1. bilayer of MoSSe (S-Mo-Se from the bottom) sliding from AbA BcB to AbA CaC stacking, site order: bottom to top, uppercase = anion: LDA (remark: not checked against measurements) lattice constant set equal to that of the freestanding monolayer 3.182 Å, change in the electrostatic potential jump, upper minus lower vacuum 159.6 mV, switchable 2D polarization (half the absolute change in out-of-plane dipole moment per unit area) 0.706 pC/m, sliding barrier (out of AbA BcB stacking) 25.60 meV per unit cell, sliding barrier per area (out of AbA BcB stacking) 2.920 meV/Å², barrier height ΔE for sliding out of the AbA CaC registry 14.68 meV per unit cell
2. an α-In2Se3-type monolayer of Ga2S3, at -1% biaxial strain, relaxed from a polar start, fourfold metal below and sixfold above: LDA (remark: not checked against measurements) in-plane lattice constant 3.519 Å, geometric thickness (between the outermost planes of atomic centers) 5.91 Å, height of the middle anion above the metals' mean 0.331 Å, perpendicular 2D polarization P$_{⊥}$ (positive from bottom to top) -13.61 pC/m, electrostatic potential difference (top vacuum minus bottom vacuum) -1.537 V, mean in-plane 2D stress (positive if tensile) -1.62 N/m
3. an α-In2Se3-type monolayer of In2Se3, at +4% biaxial strain, relaxed from a polar start, fourfold metal below and sixfold above: r2SCAN+rVV10 (remark: not checked against measurements) in-plane lattice constant 4.192 Å, geometric thickness (between the outermost planes of atomic centers) 6.55 Å, height of the middle anion above the metals' mean 0.441 Å, perpendicular 2D polarization P$_{⊥}$ (positive from bottom to top) -11.28 pC/m, electrostatic potential difference (top vacuum minus bottom vacuum) -1.274 V, mean in-plane 2D stress (positive if tensile) 3.57 N/m
4. 5-layer stack of H-MoTe2 in AbA CaC AbA CaC AbA stacking, site order: bottom to top, uppercase = anion: rev-vdW-DF2 (remark: not checked against measurements) lattice constant set equal to that of the freestanding monolayer 3.523 Å, interlayer binding energy E$_{b}$ per interface 22.81 meV/Å^2, electrostatic potential step Δφ across the slab (vacuum above minus below) 0.0 mV, perpendicular 2D polarization P$_{⊥}$ (positive from bottom to top) 0.000 pC/m
5. bilayer of H-MoSTe (S-Mo-Te from the bottom) on WSe2 sliding from AbA BaB to AbA CbC stacking, stacking notation starts at the bottom, capitals mark anions, common in-plane lattice imposed on the layers: LDA (remark: not checked against measurements) in-plane lattice constant 3.271 Å, change in the electrostatic potential jump, upper minus lower vacuum -61.3 mV, switchable 2D polarization (half the absolute change in out-of-plane dipole moment per unit area) 0.271 pC/m, barrier height ΔE for sliding out of the AbA BaB registry 26.30 meV per unit cell, interlayer slip barrier per unit area from the AbA BaB-stacked structure 2.837 meV/Å^2, sliding barrier ΔE from the AbA CbC state 9.27 meV per unit cell
6. parallel InSe bilayer along the AbbA BccB → AbbA CaaC sliding path, in-plane lattice strained +4% along both axes, site letters run upward, cations lowercase and anions uppercase: r2SCAN+rVV10 (remark: not checked against measurements) strained lattice constant a (fixed at the isolated layer's value at this strain) 4.165 Å, change in the electrostatic potential jump, upper minus lower vacuum -56.4 mV, switchable 2D polarization (half the absolute change in out-of-plane dipole moment per unit area) 0.250 pC/m, energy per unit area required to separate the layers 14.91 meV/Å^2, sliding energy barrier 25.70 meV per unit cell, sliding barrier per area ΔE/A 1.710 meV/Å^2
7. a stack of MoS2, MoS2 and WS2 (bottom to top) in AbA CaC BcB stacking, sites lettered from the bottom, anions in capitals, strained to a common lattice: optB86b-vdW (remark: not checked against measurements) in-plane lattice constant 3.164 Å, interlayer binding energy E$_{b}$ per interface 25.19 meV/Å^2, electrostatic potential step Δφ across the slab (vacuum above minus below) 153.0 mV, perpendicular 2D polarization P$_{⊥}$ (positive from bottom to top) 1.355 pC/m
8. a 5-layer stack of WSe2 in AbA BcB AbA BaB CbC stacking, sites lettered from the bottom, anions in capitals: LDA (remark: not checked against measurements) lattice constant set equal to that of the freestanding monolayer 3.252 Å, electrostatic potential step Δφ across the slab (vacuum above minus below) 65.4 mV, perpendicular 2D polarization P$_{⊥}$ (positive from bottom to top) 0.579 pC/m
9. 5-layer stack of MoS2 in AbA BaB CbC BaB AbA stacking, site order: bottom to top, uppercase = anion: rev-vdW-DF2 (remark: not checked against measurements) lattice constant set equal to that of the freestanding monolayer 3.163 Å, interlayer binding energy E$_{b}$ per interface 22.72 meV/Å^2, electrostatic potential step Δφ across the slab (vacuum above minus below) 0.0 mV, perpendicular 2D polarization P$_{⊥}$ (positive from bottom to top) 0.000 pC/m
10. 5-layer stack of BN in Ab Ca Ab Ca Ac stacking, site order: bottom to top, uppercase = anion: LDA (remark: not checked against measurements) lattice constant set equal to that of the freestanding monolayer 2.489 Å, electrostatic potential step Δφ across the slab (vacuum above minus below) -151.4 mV, perpendicular 2D polarization P$_{⊥}$ (positive from bottom to top) -1.341 pC/m
11. 3L-MoSe$_{2}$ in the AbA-BcB-AbA configuration, site order: bottom to top, uppercase = anion: rev-vdW-DF2 (remark: not checked against measurements) lattice constant set equal to that of the freestanding monolayer 3.294 Å, interlayer binding energy E$_{b}$ per interface 22.58 meV/Å^2, electrostatic potential step Δφ across the slab (vacuum above minus below) 0.0 mV, perpendicular 2D polarization P$_{⊥}$ (positive from bottom to top) 0.000 pC/m
12. 5-layer stack of WS2 in AbA BcB CaC BcB CaC stacking, site order: bottom to top, uppercase = anion: rev-vdW-DF2 (remark: not checked against measurements) lattice constant set equal to that of the freestanding monolayer 3.170 Å, interlayer binding energy E$_{b}$ per interface 22.54 meV/Å^2, electrostatic potential step Δφ across the slab (vacuum above minus below) -122.1 mV, perpendicular 2D polarization P$_{⊥}$ (positive from bottom to top) -1.081 pC/m
13. a bilayer of MoSSe (S-Mo-Se from the bottom) on WSe2 sliding from AbA BcB to AbA CaC stacking, sites lettered from the bottom, anions in capitals, strained to a common lattice: LDA (remark: not checked against measurements) in-plane lattice constant 3.216 Å, change in the electrostatic potential jump, upper minus lower vacuum 172.8 mV, switchable 2D polarization (half the absolute change in out-of-plane dipole moment per unit area) 0.765 pC/m, sliding barrier (out of AbA BcB stacking) 26.64 meV per unit cell, sliding barrier per area (out of AbA BcB stacking) 2.974 meV/Å², barrier height ΔE for sliding out of the AbA CaC registry 14.83 meV per unit cell
14. parallel bilayer of SnS2 sliding from AbC AbC to AbC BcA stacking, site order: bottom to top, uppercase = anion: r2SCAN+rVV10 lattice constant set equal to that of the freestanding monolayer 3.655 Å
15. a bilayer of WSSe (S-W-Se from the bottom) on WSe2 sliding from AbA BcB to AbA CaC stacking, sites lettered from the bottom, anions in capitals, strained to a common lattice: LDA (remark: not checked against measurements) in-plane lattice constant 3.220 Å, change in the electrostatic potential jump, upper minus lower vacuum 164.7 mV, switchable 2D polarization (half the absolute change in out-of-plane dipole moment per unit area) 0.729 pC/m, sliding barrier (out of AbA BcB stacking) 23.97 meV per unit cell, sliding barrier per area (out of AbA BcB stacking) 2.670 meV/Å², barrier height ΔE for sliding out of the AbA CaC registry 14.46 meV per unit cell
16. 5-layer stack of GaS in AbbA CaaC AbbA CaaC AbbA stacking, site order: bottom to top, uppercase = anion: rev-vdW-DF2 (remark: not checked against measurements) lattice constant set equal to that of the freestanding monolayer 3.600 Å, interlayer binding energy E$_{b}$ per interface 15.91 meV/Å^2, electrostatic potential step Δφ across the slab (vacuum above minus below) 0.0 mV, perpendicular 2D polarization P$_{⊥}$ (positive from bottom to top) 0.000 pC/m
17. antiparallel PtS$_{2}$ bilayer undergoing an interlayer translation from the AbC AcB to the AbC BaC registry, P$_{⊥}$ = 1 GPa, sites bottom → top, anions uppercase: rev-vdW-DF2 (remark: not checked against measurements) lattice constant set equal to that of the freestanding monolayer 3.547 Å, change in the electrostatic potential jump, upper minus lower vacuum -246.7 mV, switchable 2D polarization (half the absolute change in out-of-plane dipole moment per unit area) 1.092 pC/m, 2D elastic coefficient C11 for an individual layer 86.3 N/m, 2D elastic coefficient C12 for an individual layer 23.8 N/m
18. stack of MoSe2, WSe2 and WSe2 (bottom to top) in AbA BcB AbA stacking, stacking notation starts at the bottom, capitals mark anions, common in-plane lattice imposed on the layers: r2SCAN+rVV10 (remark: not checked against measurements) in-plane lattice constant 3.303 Å, MoSe$_{2}$ layer biaxial strain 0.02 %, WSe$_{2}$ layer biaxial strain -0.01 %, interlayer binding energy E$_{b}$ per interface 21.56 meV/Å^2, electrostatic potential step Δφ across the slab (vacuum above minus below) 35.0 mV, perpendicular 2D polarization P$_{⊥}$ (positive from bottom to top) 0.310 pC/m
19. a 3-layer stack of MoSi2N4 in AbBcBbA CaAbAaC AcCbCcA stacking, sites lettered from the bottom, anions in capitals: rev-vdW-DF2 (remark: not checked against measurements) lattice constant set equal to that of the freestanding monolayer 2.903 Å, interlayer binding energy E$_{b}$ per interface 24.17 meV/Å^2, electrostatic potential step Δφ across the slab (vacuum above minus below) -136.0 mV, perpendicular 2D polarization P$_{⊥}$ (positive from bottom to top) -1.204 pC/m
20. 3-layer stack of GaSe in AbbA BaaB AbbA stacking, site order: bottom to top, uppercase = anion: r2SCAN+rVV10 lattice constant set equal to that of the freestanding monolayer 3.751 Å
21. parallel bilayer of MgCl2 on H-MoTe2 sliding from AbA BcA to AbA CaB stacking, stacking notation starts at the bottom, capitals mark anions, common in-plane lattice imposed on the layers: r2SCAN+rVV10 (remark: not checked against measurements) in-plane lattice constant 3.562 Å, biaxial strain of the H-MoTe2 layer 0.72 %, MgCl$_{2}$ layer biaxial strain -1.41 %, change in the electrostatic potential jump, upper minus lower vacuum -0.7 mV, switchable 2D polarization (half the absolute change in out-of-plane dipole moment per unit area) 0.003 pC/m, interlayer binding energy (in AbA BcA stacking) 14.12 meV/Å²